Simulation summary

| compound | space group | case | functional | remark | result |
|---|---|---|---|---|---|
| bare Ru(0001) slab | - | tetrakis(dimethylamido)hafnium adsorbed on a full inhibitor layer of (dimethylamino)trimethylsilane (bound by SiMe3(NMe2) → SiC5H14N* + ½ H2; 1.9 per nm²), 10 Pa gas pressure, 1.57 nm² cell | transition-state theory on rev-vdW-DF2//r2SCAN+rVV10 | not checked against measurements; with estimated vibrations | log10 of the equilibrium fractional coverage by the intact molecule, ignoring reactions (250 °C) -10.5 |
| Ir | Fm-3m | free-standing 1.78 nm thick (111) film, 8 atomic layers, with 7.8 N atoms/nm² adsorbed in an ordered layer on the top face, 300 K, current along [10-1] | PBEsol on rescaled r2SCAN geometries | not checked against measurements | ballistic conductance per width (Fermi level shifted by -0.2 eV) 34.0 G₀/nm; ballistic conductance per width (Fermi level shifted by -0.1 eV) 34.4 G₀/nm; ballistic conductance per width (Fermi level shifted by +0.1 eV) 33.5 G₀/nm; ballistic conductance per width (Fermi level shifted by +0.2 eV) 33.5 G₀/nm |